Computed values

| Formula | Space group | Functional | Remark | E_f [eV per atom] |
|---|---|---|---|---|
| Ti₂InN | R-3m, No. 166 | rev-vdW-DF2 | - | -1.2 |
| SrW₂O₆ | C2/m, No. 12 | LDA | doubtful: it includes the strain energy of another functional's geometry | -2.7 |
| HfZr₂MoN₄ | I4/mmm, No. 139 | PBEsol | - | -1.5 |
| HfSi₃C₄ | P-4m2, No. 115 | LDA | doubtful: it includes the strain energy of another functional's geometry | -0.1 |
| HfTaAsP | P-6m2 | MACE-MPA-0 (machine-learned potential) | - | -0.9 |
| Li₂PtIn | F-43m, No. 216 | r²SCAN | - | -0.6 |
| Mg₃HgO₄ | Imm2, No. 44 | PBEsol | - | -2.0 |
| LiCuGa₂SeS₃ | P1, No. 1 | SevenNet-0 (machine-learned potential) | - | -0.8 |
| CrPb2 | P6422 | LDA | doubtful: it includes the strain energy of another functional's geometry | 0.6 |
| NaClF₂ | C2/m, No. 12 | r²SCAN | - | -1.7 |
| Cd5STe2Se2 | P1 | WC | doubtful: it includes the strain energy of another functional's geometry | -0.5 |
| La₂Ni₂GeSi | P-6m2, No. 187 | LDA | - | -0.6 |
| Be₄Te₃O | P-43m, No. 215 | PBEsol | - | -0.6 |
| PdInO2 | P63/mmc | PBEsol | - | -1.0 |
| TaPt | P4/nmm, No. 129 | PBEsol | - | -0.6 |
| Mg₄Te₃Se | P-43m, No. 215 | r²SCAN | - | -1.1 |